rev-vdW-DF2//r²SCAN+rVV10 run on AlF3/α-AlF3(01-12) with one AlF3 unit added, reaction Al* + 3 F* + CH4(g) → AlF2(CH3)(g) + HF(g) at the added Al atom (originally bonded to 5 F), 1.92 nm² supercell (remark: r2SCAN+rVV10 missed its lab check on which materials etch) finished: overall reaction energy per removed atom = 4.52 eV
HSE06-D3(BJ)//r²SCAN+rVV10 run on surface-fluorinated α-Al2O3(0001), 10.2 F nm⁻², reaction Al* + 3 F* + 3 CH3OH(g) → Al vacancy + Al(OCH3)3(g) + 3 HF(g) at a top Al atom (originally bonded to 3 F and 3 O), 1.37 nm² supercell with the surface rebuilt (remark: r2SCAN+rVV10 missed its lab check on which materials etch; the starting site has a lower form; the surface has many rebuilt forms, and lower ones may exist) finished: overall reaction energy per removed atom = 6.01 eV
RPBE//r²SCAN+rVV10 run on HfF4 in amorphous form, reaction Hf* + 4 F* + 3 Al(CH3)3(g) → Hf vacancy + HfF(CH3)3(g) + 3 AlF(CH3)2(g) at a top Hf atom (originally bonded to 6 F), 1.39 nm² supercell (remark: r2SCAN+rVV10 missed its lab check on which materials etch; one site of one small amorphous model) finished: overall reaction energy per removed atom = 1.54 eV
ωB97M-V//r²SCAN+rVV10 run on (100)-oriented β-ZrF4 surface, reaction Zr* + 4 F* + SiBr4(g) → Zr vacancy + ZrF3Br(g) + SiFBr3(g) at a top Zr atom (originally bonded to 6 F), 1.54 nm² supercell (remark: r2SCAN+rVV10 missed its lab check on which materials etch) finished: overall reaction energy per removed atom = 3.17 eV
rev-vdW-DF2//r²SCAN+rVV10 run on (110) surface of ZnF2 with one extra ZnF2 unit, reaction Zn* + 2 F* + 2 SiCl4(g) → ZnCl2(g) + 2 SiFCl3(g) at the added Zn atom (originally bonded to 5 F), 1.65 nm² supercell (remark: r2SCAN+rVV10 missed its lab check on which materials etch) finished: overall reaction energy per removed atom = -0.38 eV
ωB97M-V//r²SCAN+rVV10 run on chlorine-terminated m-HfO2(-111) with a Cl surface density of 9.2 nm⁻², reaction Hf* + 4 Cl* + CH3OH(g) → Hf vacancy + HfCl3(OCH3)(g) + HCl(g) at a top Hf atom (originally bonded to 4 O and 3 Cl), 1.31 nm² supercell (remark: r2SCAN+rVV10 missed its lab check on which materials etch; includes the strain of a crowded layer; may include a rearrangement of the surface) finished: overall reaction energy per removed atom = 1.79 eV
RPBE//r²SCAN+rVV10 run on periodic bulk crystal of HfF4 (space group C2/c), etch reaction HfF4(s) + 2 PMe3(g) → HfF4(PMe3)2(g) (remark: only r2SCAN+rVV10 has a lab check's verdict) finished: overall reaction energy per removed atom = -0.27 eV
HSE06-D3(BJ)//r²SCAN+rVV10 run on periodic bulk crystal of TiO2 (space group I41/amd), etch reaction TiO2(s) + 4 Hacac(g) → Ti(acac)4(g) + 2 H2O(g) (remark: only r2SCAN+rVV10 has a lab check's verdict) finished: overall reaction energy per removed atom = 1.28 eV
rev-vdW-DF2//r²SCAN+rVV10 run on HfOF2 in amorphous form, reaction Hf* + 4 F* + Hhfac(g) → Hf vacancy + HfF3(hfac)(g) + HF(g) at a top Hf atom (originally bonded to 6 F), 1.39 nm² supercell (remark: r2SCAN+rVV10 missed its lab check on which materials etch; one site of one small amorphous model) finished: overall reaction energy per removed atom = 2.24 eV
ωB97M-V//r²SCAN+rVV10 run on (100) crystal face of the δ form of ZnCl2, reaction Zn* + 2 Cl* + 2 CO(g) → Zn vacancy + ZnCl2(CO)2(g) at a top Zn atom (originally bonded to 4 Cl), 1.82 nm² supercell (remark: not checked against measurements) finished: overall reaction energy per removed atom = 2.25 eV
ωB97M-V//r²SCAN+rVV10 run on fivefold site of ScF3(100), reaction Sc* + 3 F* + H(Me2amd)(g) → Sc vacancy + ScF2(Me2amd)(g) + HF(g) (Me2amd = N,N'-dimethylacetamidinate) at a top Sc atom (originally bonded to 5 F), 1.62 nm² supercell (remark: r2SCAN+rVV10 missed its lab check on which materials etch; the vacancy's form may be peculiar to r2SCAN+rVV10) finished: overall reaction energy per removed atom = 5.34 eV
ωB97M-V//r²SCAN+rVV10 run on fluorinated (111) facet of bixbyite In2O3 carrying 3.4 F per square nanometre, reaction In* + 3 F* + 2 Hhfac(g) → In vacancy + InF(hfac)2(g) + 2 HF(g) at a top In atom (originally bonded to 3 O and 3 F), 1.78 nm² supercell (remark: r2SCAN+rVV10 missed its lab check on which materials etch) finished: overall reaction energy per removed atom = 5.31 eV
rev-vdW-DF2//r²SCAN+rVV10 run on (01-12) surface of GaF3 with one extra GaF3 unit, reaction Ga* + 3 F* + 3 Al(CH3)3(g) → Ga(CH3)3(g) + 3 AlF(CH3)2(g) at the added Ga atom (originally bonded to 6 F), 2.01 nm² supercell (remark: r2SCAN+rVV10 missed its lab check on which materials etch) finished: overall reaction energy per removed atom = -1.31 eV
HSE06-D3(BJ)//r²SCAN+rVV10 run on fluorinated ZnO(10-10) in the wurtzite structure, 11.9×10¹⁴ F/cm², reaction Zn* + 2 F* + 2 Hhfac(g) → Zn vacancy + Zn(hfac)2(g) + 2 HF(g) at a top Zn atom (originally bonded to 4 F and 1 O), 1.34 nm² supercell (remark: r2SCAN+rVV10 missed its lab check on which materials etch; a structure isn't fully relaxed; the surface is metastable, as it has a lower form) finished: overall reaction energy per removed atom = 1.28 eV
HSE06-D3(BJ)//r²SCAN+rVV10 run on CuCl2(001), reaction Cu* + 2 Cl* + CH3CN(g) → Cu vacancy + CuCl2(CH3CN)(g) at a top Cu atom (originally bonded to 4 Cl), 1.67 nm² cell (remark: not checked against measurements; a lower magnetic state may exist; its electronic state is in doubt) finished: overall reaction energy per removed atom = 2.73 eV
HSE06-D3(BJ)//r²SCAN+rVV10 run on periodic bulk crystal of CoCl2 (space group R-3m), etch reaction CoCl2(s) + NH3(g) → CoCl2(NH3)(g) (remark: only r2SCAN+rVV10 has a lab check's verdict) finished: overall reaction energy per removed atom = 1.15 eV
HSE06-D3(BJ)//r²SCAN+rVV10 run on periodic bulk crystal of InF3 (space group R-3c), etch reaction InF3(s) + 3 CH3OH(g) → In(OCH3)3(g) + 3 HF(g) (remark: only r2SCAN+rVV10 has a lab check's verdict) finished: overall reaction energy per removed atom = 4.33 eV